We ran HISS on phosphorus at the oxygen position in monoclinic hafnium dioxide (3-fold Hf-coordinated O site, mean distance 2.08 Å, total magnetic moment 1 μB for q = +2 and 0 μB for q = +1, metastable configuration for q = +1) (remark: it has rearranged away from the named sites; one charge is never the lowest (negative U); such values missed their lab check) and found that its spectral width of the emission at T = 0 K (e⁻ capture, initial q = +2) is 0.52 eV.